First-principles data

Crystal & Space group & Case & Method & Remark & Result \\
\hline
monoclinic BeCd2HgS4 & No. 6 & - & SCAN & - & calculated VBM–CBM gap 1.29 eV \\
MnFeNi6 & P4/mmm & +1.2% uniaxial strain along [001] & PBE & - & average transverse strain -0.418 % \\
monoclinic FePtGe2 & No. 4 & - & PET-OMat-S (machine-learned potential) & - & lowest Γ-point phonon frequency excluding acoustic modes (imaginary reported as negative) 74.98 1/cm \\
WN & P63mc & - & SCAN & doubtful & Fermi velocity averaged over the Fermi surface 4.080 10⁵ m/s \\